Calculated properties

We ran r2SCAN+rVV10 on a C atom (in C9H17N2O3Zr; bonded to 3 H and N; one of 3 alike) of the adsorbed product of the step O-Zr(C5H5)(NMe2)2* + O3 → O-Zr(C5H5)(NMe2)(NMeCH2-OOOH)* (earlier: ZrCp(NMe2)3 binds at O-H and loses NMe2 as HNMe2) on hydroxylated α-cristobalite SiO2(101) (single silanols, 4.9 OH/nm²) (adsorbed at an areal density of 0.61/nm²) (remark: the product may have lower forms) and found that its minimum bond distance r_min(C–H) is 1.09 angstrom, its longest C-H bond distance is 1.10 angstrom, its r(C-N) is 1.46 angstrom and its vertical distance above the highest heavy atom of the adsorbate-free surface is 3.2 angstrom.

When a C atom (bonded to 3 H and N; one of 6 alike) of intact adsorbed Al(NMe2)3 on bare Ru(0001) (coverage 0.99 per nm²) is calculated with r2SCAN+rVV10, the minimum bond distance r_min(C–H) is 1.08 angstrom, the longest C-H bond distance is 1.10 angstrom, the r(C-N) is 1.47 angstrom and the vertical distance above the highest heavy atom of the adsorbate-free surface is 2.9 angstrom.

When a C atom (bonded to 3 H and C; one of 3 alike) of intact adsorbed tBuCOOH on uncovered (110) face of molybdenum (adsorbed at an areal density of 0.89/nm²) is calculated with r2SCAN+rVV10, the minimum bond distance r_min(C–H) is 1.09 angstrom, the longest C-H bond distance is 1.10 angstrom, the C–C bond length is 1.53 angstrom and the vertical distance above the highest heavy atom of the adsorbate-free surface is 3.3 angstrom.